Simulation summary

Calculations on a (100) film of BaIn3Bi (about 7 Å thick, with Pb for the outermost In) with r2SCAN meta-GGA yield a theoretical bandgap energy of 0.0 eV.